rev-vdW-DF2//r²SCAN+rVV10 gives the reaction Mo(MeCp)(CO)2(NO) → Mo(MeCp)(CO)2(NO)* (between the inhibitors; Mo(MeCp)(CO)2(NO) = dicarbonyl(methylcyclopentadienyl)(nitrosyl)molybdenum) at a full inhibitor layer of bis(dimethylamino)dimethylsilane (bound by SiMe2(NMe2)2 → SiC4H12N* + C2H6N*; 1.1 per nm²) on bare (100) face of TiN (slab cell with a surface area of 1.78 nm²) (remark: not checked against measurements; its electronic state is in doubt; the top may be a constrained point on the way into the layer) a TS energy relative to separated reactants of -0.02 eV and a ΔE‡ (from the adsorbed state) of 0.95 eV.
HSE06-D3(BJ)//r²SCAN+rVV10 gives the reaction N-H* + Hf(NMe2)4 → N-Hf(NMe2)3* + HNMe2 (Hf(NMe2)4 = tetrakis(dimethylamido)hafnium) at a full inhibitor layer of bis(dimethylamino)dimethylsilane (bound by SiMe2(NMe2)2 + H* → SiC4H12N* + C2H7N; 2.0 per nm²) on β-Si₃N₄(0001) with 6.0 × 10¹⁴ cm⁻² OH and 6.0 × 10¹⁴ cm⁻² NH (slab cell with a surface area of 1.50 nm²) (remark: not checked against measurements; a surface atom is drawn up, over an unknown barrier; from a constrained structure, not a true saddle; other bonds change too; the slab has a lower form) a TS energy relative to separated reactants of 4.73 eV, a ΔE‡ (from the adsorbed state) of 5.39 eV and a ΔETS, inhibited minus uninhibited surface, each at its best site of 5.06 eV.
r²SCAN+rVV10 gives the reaction Ta(NMe2)5 → C10H29N5Ta* + H* (by C-H scission; Ta(NMe2)5 = pentakis(dimethylamido)tantalum) at a full inhibitor layer of acetic acid (bound by AcOH → C2H3O2* + ½ H2; 7.6 per nm²) on clean (0001) facet of Ru (slab cell with a surface area of 1.57 nm²) (remark: not checked against measurements; from a constrained structure, not a true saddle; the inhibitors move aside, over an unknown barrier) a TS energy relative to separated reactants of 4.13 eV, a ΔE‡ (from the adsorbed state) of 4.75 eV and a ΔETS, inhibited minus uninhibited surface, each at its best site of 6.27 eV.
optB88-vdW//r²SCAN+rVV10 predicts that the reaction [C7H5O2]* + Ru(tmm)(CO)3 → [C7H5O2]Ru(tmm)(CO)2* + CO (Ru(tmm)(CO)3 = tricarbonyl(trimethylenemethane)ruthenium) at a full inhibitor layer of benzoic acid (bound by PhCOOH + OH* → C7H5O2* + H2O; 0.7 per nm²) on methyl-terminated amorphous SiO₂ with residual OH (2.8 Si-CH₃ and 1.4 OH per nm²), a model of SiOCH (slab cell with a surface area of 1.45 nm²) (remark: not checked against measurements; an unconfirmed saddle; one patch of a glass that a learned potential made; the slab may have a lower form) has a TS energy relative to separated reactants of 1.03 eV and a ΔE‡ (from the adsorbed state) of 1.84 eV.
rev-vdW-DF2//r²SCAN+rVV10 gives the reaction [S]* + HfCl4 → Cl* + [S]HfCl3* at a full inhibitor layer of benzenethiol (bound by PhSH → C6H5* + S* + ½ H2; 2.0 per nm²) on bare W(110) (1.48 nm² cell) (remark: not checked against measurements) a TS energy relative to separated reactants of -0.93 eV, a ΔE‡ (from the adsorbed state) of 0.17 eV, a ΔE, separated reactants → adsorbed products of -1.02 eV and an overall energy change of reaction from isolated reactants to isolated products of 3.58 eV.
rev-vdW-DF2//r²SCAN+rVV10 predicts that the reaction Hf(NEtMe)4 → Hf(NEtMe)3* + NEtMe* (Hf(NEtMe)4 = tetrakis(ethylmethylamido)hafnium) on bare a-HfO₂ (slab cell with a surface area of 1.19 nm²) (remark: r2SCAN+rVV10 missed its lab check on barriers; crowded by its periodic images; one patch of a glass that a learned potential made) has a TS energy relative to separated reactants of -2.73 eV.